r²SCAN on HSE06 geometries predicts that the complex formed by an Al substitutional on Si and a Cu interstitial defect (Al(Si)–Cuᵢ) in alpha-quartz silica (space group P3₂21, #154) (charge -1, spin 1/2, about C2 symmetry, nucleus: O with 2 Si at 1.59 to 1.65 Å, 3.54 Å from the atom with the most spin, mean of 2 alike) (remark: this charge is never the stable one) has an oxygen-17 quadrupole coupling constant (QCC) of -5.24 MHz and an integrated spin magnetization in the atom's Voronoi volume of 0.013 electrons.
r²SCAN on HSE06 geometries predicts that Zn on Ga's site in InGaZnO4 (space group P2/m) (Ga and Zn ordered in rows, charge 0, spin 1/2, about Cs symmetry, nucleus: O with 1 Ga at 1.94 Å and 2 Zn at 2.07 Å, with the most spin) has an oxygen-17 quadrupole coupling constant (QCC) of -7.25 MHz and an integrated spin magnetization in the atom's Voronoi volume of 0.550 electrons.